With HSE06, we obtain for trigonal AlFeNaH₆ (space group P312, no. 149) (+1.5% isotropic strain within the (0001) plane) (remark: doubtful) a harmonic mean of the directional hole effective masses of 7.263 m0.
Calculations on monoclinic ZnBeTe₂ (space group Pm, no. 6) (Pm-ordered, unlike-pair fraction 58%) with r2SCAN yield a harmonic mean of the directional hole effective masses of 0.339 m0 and a relative energy E_rel (reference: Pna21 ordering) of 9.353 meV atom⁻¹.
With r2SCAN, we obtain for orthorhombic Al₅PAs₄ (space group Imm2, no. 44) (remark: doubtful: two programs disagree under PBEsol) a harmonic mean of the directional hole effective masses of 0.290 m0.
With MS1, we obtain for trigonal CdAg₃KC₆N₆ (space group P312, no. 149) (+1.5% isotropic strain within the (0001) plane) a harmonic mean of the directional hole effective masses of 1.156 m0, a total energy per atom referenced to zero strain of -0.008 meV atom⁻¹ and a mean in-plane stress (negative in compression) of 0.204 GPa.
Calculations on triclinic C₁₈H₁₄O₂Se₂ (space group P1̄, no. 2) ((001) in-plane biaxial strain of +3%, no out-of-plane cell relaxation) with r²SCAN+D3(BJ) (remark: doubtful) yield a harmonic mean of the directional hole effective masses of 1.436 m0.
Calculations on C5H4N2O3S2 (space group P-1) with r²SCAN+rVV10 yield a harmonic mean of the directional hole effective masses of 1.770 m0.
Calculations on H8N2ClF (space group F-43m) (at 7.5 GPa) with MS2 yield a harmonic mean of the directional hole effective masses of 1.534 m0.
Calculations on B1 ZnO (-1.5% [111] uniaxial strain) with r2SCAN (remark: doubtful) yield a harmonic mean of the directional hole effective masses of 0.779 m0. In the lab, unstrained ZnO (wurtzite, P63mc) shows a hole mass of 0.59 m_e.
With r2SCAN, we obtain for monoclinic ZrAg₂Ca₂Se₄S (space group Cm, no. 8) a harmonic mean of the directional hole effective masses of 0.482 m0.
With r2SCAN, we obtain for CsVCl6 (space group F-43m) (remark: doubtful) a harmonic mean of the directional hole effective masses of 2.382 m0.
Calculations on tetragonal Cd₂SeTe (space group P4̄m2, no. 115) with PBEsol+D3(BJ) yield a harmonic mean of the directional hole effective masses of 0.136 m0.
Calculations on cubic YCaNa₃Te₄ (space group P4̄3m, no. 215) with PBEsol yield a harmonic mean of the directional hole effective masses of 0.879 m0, a Hill-averaged shear modulus G_H of 6.00 GPa, a VRH Young's modulus of 16.79 GPa, a c11 of 36.48 GPa and a c12 of 23.40 GPa.
Calculations on Sn4Te3SeH4I4 (space group R3m) with GLLB-SC yield a harmonic mean of the directional hole effective masses of 0.810 m0.
Calculations on trigonal Zn₃Cd₄MgS₈ (space group P3m1, no. 156) with r2SCAN yield a harmonic mean of the directional hole effective masses of 0.562 m0.
Calculations on triclinic C₄H₆Cl₁₀Si₄ (space group P1̄, no. 2) (under an applied pressure of 8 GPa) with rVV10 (remark: doubtful) yield a harmonic mean of the directional hole effective masses of 1.518 m0.
With AK13, we obtain for alpha-cristobalite GeO2 (space group P41212) a harmonic mean of the directional hole effective masses of 3.550 m0.